{"formula": "IrSi", "sg": "Pnma, orthorhombic", "case": "interstitial iodine atom, I takes a site of Si and pushes that atom out, under 1 bar each of HI and H2, if no compound forms", "xc": "r2SCAN+rVV10 on rescaled r2SCAN geometries", "remark": "not checked against measurements; the lowest interstitial has a host atom off its site, which may take a high barrier to reach; the small cell strains the interstitial, raising its energy", "log₁₀ solubility of I (I/host atomic ratio) at 100 °C": -83.9, "log₁₀ solubility of I (I/host atomic ratio) at 400 °C": -48.9, "log₁₀ solubility of I (I/host atomic ratio) at 800 °C": -32.5}
{"formula": "TiAl3", "sg": "I4/mmm, tetragonal", "case": "interstitial iodine atom, I takes a site of Al and pushes that atom out, under 1 bar of I2, if no compound forms", "xc": "r2SCAN+rVV10 on rescaled r2SCAN geometries", "remark": "not checked against measurements; the lowest interstitial has a host atom off its site, which may take a high barrier to reach; a lower, broken-up form of the interstitial isn't counted", "log₁₀ solubility of I (I/host atomic ratio) at 100 °C": -71.6, "log₁₀ solubility of I (I/host atomic ratio) at 400 °C": -41.9, "log₁₀ solubility of I (I/host atomic ratio) at 800 °C": -28.0}
{"formula": "RhAl", "sg": "Pm-3m", "case": "interstitial I, under 1 bar of I2, if no compound forms", "xc": "r²SCAN", "remark": "not checked against measurements; the small cell strains the interstitial, raising its energy", "log₁₀ solubility of I (I/host atomic ratio) at 100 °C": -174.2, "log₁₀ solubility of I (I/host atomic ratio) at 400 °C": -98.6, "log₁₀ solubility of I (I/host atomic ratio) at 800 °C": -63.5}